Calculated properties

At the DFT-PBEsol level, alpha-diplatinum silicide shows a resistivity times mean free path, ρλ (in the basal plane) of 17.04 10⁻¹⁶ Ω m² and a resistivity times mean free path, ρλ (along c) of 6.156 10⁻¹⁶ Ω m².
According to DFT-PBEsol, calcium subnitride [R$\bar{3}$m] has a resistivity times mean free path, ρλ (in the basal plane) of 21.95 10⁻¹⁶ Ω m² and a resistivity times mean free path, ρλ (along c) of 249.7 10⁻¹⁶ Ω m².
According to DFT-r2SCAN, MoVN2 [P-6m2] has a resistivity times mean free path, ρλ (in the basal plane) of 8.190 10⁻¹⁶ Ω m² and a resistivity times mean free path, ρλ (along c) of 90.22 10⁻¹⁶ Ω m².
According to DFT-r2SCAN, α-titanium (at 1.5 GPa) has a resistivity times mean free path, ρλ (in the basal plane) of 13.01 10⁻¹⁶ Ω m² and a resistivity times mean free path, ρλ (along c) of 10.36 10⁻¹⁶ Ω m².
At the DFT-r2SCAN level, WC-type tungsten mononitride (on the lattice of WC) shows a resistivity times mean free path, ρλ (in the basal plane) of 5.973 10⁻¹⁶ Ω m² and a resistivity times mean free path, ρλ (along c) of 5.005 10⁻¹⁶ Ω m².
At the DFT-r2SCAN level, hcp elemental magnesium shows a resistivity times mean free path, ρλ (in the basal plane) of 10.74 10⁻¹⁶ Ω m² and a resistivity times mean free path, ρλ (along c) of 10.09 10⁻¹⁶ Ω m².
At the DFT-PBEsol level, GaCuTi$_{2}$ [P4/mmm] shows a resistivity times mean free path, ρλ (in the basal plane) of 8.556 10⁻¹⁶ Ω m², a resistivity times mean free path, ρλ (along c) of 20.23 10⁻¹⁶ Ω m², a Poisson's ratio (Hill average) of 0.308, a longitudinal speed of sound in a polycrystal of 5.734 km/s, a transverse speed of sound in a polycrystal of 3.020 km/s and an elastic Debye temperature of 413.0 K.
At the DFT-PBEsol level, TiMoN [I41md] shows a resistivity times mean free path, ρλ (in the basal plane) of 10.96 10⁻¹⁶ Ω m², a resistivity times mean free path, ρλ (along c) of 19.30 10⁻¹⁶ Ω m², a Poisson's ratio (Hill average) of 0.301, a longitudinal speed of sound in a polycrystal of 6.529 km/s, a transverse speed of sound in a polycrystal of 3.485 km/s and an elastic Debye temperature of 508.8 K.
At the optB88-vdW level, body-centered cubic elemental lithium (-4.5% biaxial strain in the (001) plane) shows a resistivity times mean free path, ρλ (in the basal plane) of 9.364 10⁻¹⁶ Ω m², a resistivity times mean free path, ρλ (along c) of 9.397 10⁻¹⁶ Ω m², an energy relative to the unstrained cell of -0.072 meV/atom and a mean in-plane stress, positive in tension of 0.167 GPa.
According to DFT-r2SCAN, β-cobalt monoaluminide (+2.25% biaxial strain in the (111) plane) has a resistivity times mean free path, ρλ (in the basal plane) of 19.77 10⁻¹⁶ Ω m², a resistivity times mean free path, ρλ (along c) of 20.97 10⁻¹⁶ Ω m², an energy relative to the unstrained cell of 15.73 meV/atom and a mean in-plane stress, positive in tension of 9.582 GPa.
At the DFT-PBEsol level, MoWC [I$\bar{4}$m2] shows a resistivity times mean free path, ρλ (in the basal plane) of 11.38 10⁻¹⁶ Ω m², a resistivity times mean free path, ρλ (along c) of 12.22 10⁻¹⁶ Ω m², a Poisson's ratio (Hill average) of 0.249, a longitudinal speed of sound in a polycrystal of 6.566 km/s, a transverse speed of sound in a polycrystal of 3.797 km/s and an elastic Debye temperature of 546.2 K.
At the DFT-PBEsol level, hexagonal vanadium diboride shows a resistivity times mean free path, ρλ (in the basal plane) of 7.581 10⁻¹⁶ Ω m² and a resistivity times mean free path, ρλ (along c) of 6.304 10⁻¹⁶ Ω m².
According to DFT-PBEsol, Cu$_{2}$La [P6/mmm] (at 5 GPa) has a resistivity times mean free path, ρλ (in the basal plane) of 9.280 10⁻¹⁶ Ω m² and a resistivity times mean free path, ρλ (along c) of 14.69 10⁻¹⁶ Ω m².
According to DFT-PBEsol, NiAs-type CuSn (at 4 GPa) has a resistivity times mean free path, ρλ (in the basal plane) of 8.306 10⁻¹⁶ Ω m² and a resistivity times mean free path, ρλ (along c) of 10.11 10⁻¹⁶ Ω m².
At the DFT-PBEsol level, RuMo [R-3m] shows a resistivity times mean free path, ρλ (in the basal plane) of 4.181 10⁻¹⁶ Ω m² and a resistivity times mean free path, ρλ (along c) of 6.090 10⁻¹⁶ Ω m².
According to DFT-PBEsol, W2NbCN2 [P3m1] has a resistivity times mean free path, ρλ (in the basal plane) of 12.01 10⁻¹⁶ Ω m², a resistivity times mean free path, ρλ (along c) of 15.67 10⁻¹⁶ Ω m², a Poisson's ratio (Hill average) of 0.253, a longitudinal speed of sound in a polycrystal of 7.083 km/s, a transverse speed of sound in a polycrystal of 4.072 km/s and an elastic Debye temperature of 617.5 K.
According to DFT-PBEsol, molybdenum monoboride [P$\bar{6}$m2] (on the lattice of MoC) has a resistivity times mean free path, ρλ (in the basal plane) of 5.924 10⁻¹⁶ Ω m² and a resistivity times mean free path, ρλ (along c) of 3.568 10⁻¹⁶ Ω m².
At the DFT-r2SCAN level, hexagonal molybdenum monophosphide shows a resistivity times mean free path, ρλ (in the basal plane) of 13.06 10⁻¹⁶ Ω m² and a resistivity times mean free path, ρλ (along c) of 9.187 10⁻¹⁶ Ω m².
According to DFT-r2SCAN, hcp scandium [P6$_{3}$/mmc] (-1.5% uniaxial strain along [0001]) has a resistivity times mean free path, ρλ (in the basal plane) of 14.55 10⁻¹⁶ Ω m², a resistivity times mean free path, ρλ (along c) of 5.170 10⁻¹⁶ Ω m², an energy relative to the unstrained cell of 1.534 meV/atom and a uniaxial stress, positive in tension of -1.353 GPa.
According to DFT-PBEsol, Hf2Au [I4/mmm] has a resistivity times mean free path, ρλ (in the basal plane) of 18.86 10⁻¹⁶ Ω m² and a resistivity times mean free path, ρλ (along c) of 21.75 10⁻¹⁶ Ω m².
According to DFT-r2SCAN, Ga$_{2}$La [P6/mmm] has a resistivity times mean free path, ρλ (in the basal plane) of 16.71 10⁻¹⁶ Ω m² and a resistivity times mean free path, ρλ (along c) of 24.64 10⁻¹⁶ Ω m².
According to DFT-PBEsol, body-centered tetragonal indium metal has a resistivity times mean free path, ρλ (in the basal plane) of 6.737 10⁻¹⁶ Ω m² and a resistivity times mean free path, ρλ (along c) of 7.503 10⁻¹⁶ Ω m².
At the DFT-r2SCAN level, TaRhCo2 [P4/mmm] shows a resistivity times mean free path, ρλ (in the basal plane) of 11.16 10⁻¹⁶ Ω m² and a resistivity times mean free path, ρλ (along c) of 10.19 10⁻¹⁶ Ω m².
At the DFT-r2SCAN level, HfMoCN [P3m1] shows a resistivity times mean free path, ρλ (in the basal plane) of 11.36 10⁻¹⁶ Ω m² and a resistivity times mean free path, ρλ (along c) of 130.2 10⁻¹⁶ Ω m².
According to DFT-r2SCAN, kotulskite (palladium monotelluride) (+0.75% biaxial strain in the (0001) plane) has a resistivity times mean free path, ρλ (in the basal plane) of 12.93 10⁻¹⁶ Ω m², a resistivity times mean free path, ρλ (along c) of 7.333 10⁻¹⁶ Ω m², an energy relative to the unstrained cell of 1.244 meV/atom and a mean in-plane stress, positive in tension of 1.194 GPa.
At the DFT-r2SCAN level, WC-type molybdenum monocarbide (at 15 GPa) shows a resistivity times mean free path, ρλ (in the basal plane) of 15.54 10⁻¹⁶ Ω m² and a resistivity times mean free path, ρλ (along c) of 19.34 10⁻¹⁶ Ω m².
According to DFT-r2SCAN, InAlP2 [R-3m] has a resistivity times mean free path, ρλ (in the basal plane) of 15.10 10⁻¹⁶ Ω m² and a resistivity times mean free path, ρλ (along c) of 10.74 10⁻¹⁶ Ω m².
According to DFT-r2SCAN, D022-Ga$_{3}$Ti has a resistivity times mean free path, ρλ (in the basal plane) of 14.00 10⁻¹⁶ Ω m² and a resistivity times mean free path, ρλ (along c) of 15.23 10⁻¹⁶ Ω m².
According to DFT-PBEsol, hexagonal niobium diboride has a resistivity times mean free path, ρλ (in the basal plane) of 6.160 10⁻¹⁶ Ω m² and a resistivity times mean free path, ρλ (along c) of 5.827 10⁻¹⁶ Ω m².
According to DFT-PBEsol, L12 Pt$_{3}$Sc [Pm$\bar{3}$m] (+3% uniaxial strain along [001]) has a resistivity times mean free path, ρλ (in the basal plane) of 9.945 10⁻¹⁶ Ω m², a resistivity times mean free path, ρλ (along c) of 10.73 10⁻¹⁶ Ω m², an energy relative to the unstrained cell of 9.190 meV/atom and a uniaxial stress, positive in tension of 6.293 GPa.
According to DFT-PBEsol, tetragonal yttrium dicarbide [I4/mmm] (at 6 GPa) has a resistivity times mean free path, ρλ (in the basal plane) of 11.16 10⁻¹⁶ Ω m² and a resistivity times mean free path, ρλ (along c) of 7.867 10⁻¹⁶ Ω m².
At the DFT-PBEsol level, ZrHf$_{2}$CN$_{2}$ [P$\bar{3}$m1] shows a resistivity times mean free path, ρλ (in the basal plane) of 8.432 10⁻¹⁶ Ω m², a resistivity times mean free path, ρλ (along c) of 9.464 10⁻¹⁶ Ω m², a Poisson's ratio (Hill average) of 0.224, a longitudinal speed of sound in a polycrystal of 6.670 km/s, a transverse speed of sound in a polycrystal of 3.976 km/s and an elastic Debye temperature of 575.1 K.